According to G0W0@ωB97X-D3(BJ)//ωB97X-D3(BJ), gaseous Ge(allyl)Me3 (name: (allyl)trimethylgermane) (remark: not checked against measurements) has a negative of the energy of occupied level 12 relative to vacuum, counted from the highest, degenerate levels grouped of 21.7 eV, a negative of the energy of occupied level 13 relative to vacuum, counted from the highest, degenerate levels grouped of 21.9 eV, a negative of the energy of occupied level 14 relative to vacuum, counted from the highest, degenerate levels grouped of 22.9 eV and a negative of the energy of occupied level 15 relative to vacuum, counted from the highest, degenerate levels grouped of 24.7 eV.

At the G0W0@ωB97X-D3(BJ)//ωB97X-D3(BJ) level, gaseous BMe2(NCO) (name: (isocyanato)dimethylborane) (remark: not checked against measurements) shows a negative of the energy of occupied level 12 relative to vacuum, counted from the highest, degenerate levels grouped of 22.5 eV, a negative of the energy of occupied level 13 relative to vacuum, counted from the highest, degenerate levels grouped of 23.5 eV, a negative of the energy of occupied level 14 relative to vacuum, counted from the highest, degenerate levels grouped of 29.2 eV and a negative of the energy of occupied level 15 relative to vacuum, counted from the highest, degenerate levels grouped of 34.0 eV.